- NiSi grown by thermal ALD on Ni/Si-terminated NiSi(111) with a Ni(EtCp)2 → SiCl₄ → H₂ cycle, doses: 10 Pa for 2 s then 100 Pa for 10 s then 100 Pa for 10 s, with 5 s purges: a mean-field microkinetic model on rev-vdW-DF2 (worse than guessing on published processes) (remark: this model missed its lab check; growth from the precursor alone may be false; the model has no sink for the precursor's carbon, so any that stays limits growth; no growth of NiSi; that may be false, as this functional puts deposition too far uphill) net Ni growth per cycle (100 °C) 0.024 atoms/nm², net Si growth per cycle (100 °C) 0.00 atoms/nm²
- thermal ALD of Ni2Si on Ni-terminated δ-Ni2Si(100) (axes b < a < c) from Ni(EtCp)2, then SiH2Cl2, doses: 10 Pa for 2 s then 100 Pa for 10 s, with 5 s purges: a mean-field microkinetic model on rev-vdW-DF2 (worse than guessing on published processes) (remark: this model missed its lab check; growth from the precursor alone may be false; the model has no sink for the precursor's carbon, so any that stays limits growth; some by-products' volatility is assumed; self-limited growth, off the film's composition, with solid C favoured; the amount may depend on the film's assumed reach; not yet steady; growth that counts as self-limited may still rise with the dose) net Ni growth per cycle (400 °C) 12 atoms/nm², net Si growth per cycle (400 °C) 24 atoms/nm²
- Ni thermal ALD on Ni(111) with NiCl₂ as the precursor and HCHO as the co-reactant, doses: 10 Pa for 2 s then 100 Pa for 10 s, with 5 s purges: a mean-field microkinetic model on rev-vdW-DF2 (worse than guessing on published processes) (remark: this model missed its lab check; growth may be false or begin too cold, as the functionals may put it too far downhill; may miss an oxide, with no Hubbard U; saturation is unsure, as dense layers rebuild the surface; self-limited growth; growth may be false, as a reactant would probably just condense) net Ni growth per cycle (200 °C) 0.20 atoms/nm²
- thermal ALD of NiSi2 on Si-terminated NiSi2(111) from Ni(EtCp)2, then SiCl4, then H2, doses: 10 Pa for 2 s then 100 Pa for 10 s then 100 Pa for 10 s, with 5 s purges: a mean-field microkinetic model on RPBE//rev-vdW-DF2 (worse than guessing on published processes) (remark: this model missed its lab check; growth from the precursor alone may be false; the model has no sink for the precursor's carbon, so any that stays limits growth; saturation is unsure, as dense layers rebuild the surface; no growth of NiSi2; that may be false, as this functional puts deposition too far uphill) net Ni growth per cycle (400 °C) 0.00 atoms/nm², net Si growth per cycle (400 °C) 0.00 atoms/nm²
- AB-type thermal NiAl ALD on Al/Ni-terminated NiAl(110) with Ni(CO)₄ as pulse A and AlH₃(N(CH₃)₃) as pulse B, doses: 10 Pa for 2 s then 100 Pa for 10 s, with 5 s purges: a mean-field microkinetic model on optB88-vdW//rev-vdW-DF2 (worse than guessing on published processes) (remark: this model missed its lab check; growth from the precursor alone may be false; the model has no sink for the precursor's carbon, so any that stays limits growth; unlimited, CVD-like growth from an endless supply of gas, off the film's composition, with solid Al2O3 favoured; the co-reactant alone keeps depositing its own metal) net Ni growth per cycle (100 °C) 19 atoms/nm², net Al growth per cycle (400 °C) 1.1e+07 atoms/nm², net Ni growth per cycle (400 °C) 160000 atoms/nm²